Calculated properties

kesterite CZGeS, Mo replacing Zn, substitution level 1/4
functional: r2SCAN
lattice parameter along the a axis: 5.307 angstrom
c: 10.60 angstrom
average distance from the impurity site to the 4 nearest atoms: 2.302 angstrom
change in cell volume per atom: 0.653 %

DyCu4Al8 intermetallic (space group C2/m), Zn replacing Cu, substitution level 1/8
functional: PBEsol
lattice parameter along the a axis: 10.17 angstrom
b: 8.758 angstrom
c: 5.086 angstrom
average distance from the impurity site to the 10 nearest atoms: 2.634 angstrom
change in cell volume per atom: 1.039 %

barium palladium phosphide (BaPdP) (space group P-6m2)
functional: r2SCAN
lattice parameter along the a axis: 4.206 angstrom
c: 4.782 angstrom
crystallographic density D_x: 6.227 g/cc
average nearest-neighbour interatomic distance: 2.755 angstrom
shortest interatomic distance: 2.428 angstrom

calcium yttrium gold germanide (CaYAuGe) (space group F-43m)
functional: r2SCAN
lattice parameter along the a axis: 7.184 angstrom

molybdenum monoarsenide (space group P-6m2)
functional: r2SCAN
lattice parameter along the a axis: 3.349 angstrom
c: 3.324 angstrom
crystallographic density D_x: 8.788 g/cc
average nearest-neighbour interatomic distance: 2.550 angstrom
shortest interatomic distance: 2.550 angstrom

titanium ruthenium germanide (TiRuGe) (space group Pnma)
functional: r2SCAN
lattice parameter along the a axis: 6.089 angstrom
b: 4.018 angstrom
c: 7.400 angstrom

barium zirconium oxide (Ba2Zr3O8) (space group C2/m)
functional: r2SCAN
lattice parameter along the a axis: 12.54 angstrom
b: 6.629 angstrom
c: 5.563 angstrom

cubic double perovskite strontium aluminum niobate, Co replacing Al, substitution level 1/4
functional: r2SCAN
lattice parameter along the a axis: 7.780 angstrom
average distance from the impurity site to the 6 nearest atoms: 1.914 angstrom
change in cell volume per atom: -0.267 %

Li2BaSiTe4 (space group I-42m)
functional: r2SCAN
lattice parameter along the a axis: 7.565 angstrom
c: 8.918 angstrom

sodium copper chromium telluride (Na2Cu2CrTe4) (space group C2/m)
functional: r2SCAN
lattice parameter along the a axis: 15.32 angstrom
b: 4.016 angstrom
c: 7.828 angstrom
crystallographic density D_x: 5.517 g/cc
average nearest-neighbour interatomic distance: 2.767 angstrom
interaxial angle β in the conventional cell: 113.2 deg

magnesium indium chromium sulfide (Mg2InCr3S8) (space group R-3m)
functional: r2SCAN
remark: not the ground state
lattice parameter along the a axis: 7.269 angstrom
c: 18.12 angstrom

disodium trithiocarbonate (space group C2/c)
functional: r2SCAN
lattice parameter along the a axis: 10.00 angstrom
b: 6.329 angstrom
c: 8.515 angstrom

MoCoGa (space group F-43m), Mn substituting for Co, 1 in 8
functional: r2SCAN
lattice parameter along the a axis: 5.595 angstrom
average distance from the impurity site to the 8 nearest atoms: 2.425 angstrom
change in cell volume per atom: 0.737 %

rubidium sodium manganese fluoride (Rb2NaMnF6) (space group I4/mmm), Zn replacing Mn, substitution level 1/4
functional: r2SCAN
lattice parameter along the a axis: 5.924 angstrom
c: 8.533 angstrom
average distance from the impurity site to the 4 nearest atoms: 2.020 angstrom
change in cell volume per atom: -0.274 %

manganese boride (Mn3B2) (space group P4/mbm)
functional: PBEsol
lattice parameter along the a axis: 5.395 angstrom
c: 2.907 angstrom
crystallographic density D_x: 7.317 g/cc
average nearest-neighbour interatomic distance: 2.021 angstrom
shortest interatomic distance: 1.821 angstrom

TiTa5Pt2 intermetallic (space group P-4m2)
functional: r2SCAN
lattice parameter along the a axis: 5.154 angstrom
c: 5.106 angstrom